rhombohedral AuZn5Ga4 (R-3m, No. 166) by DFT-PBEsol (remark: without LO-TO splitting) → highest Γ-point phonon frequency 225 1/cm
monoclinic CrMoPAs3 (Cm, No. 8) by PET-OMat-S (machine-learned potential) (remark: without LO-TO splitting) → highest Γ-point phonon frequency 365 1/cm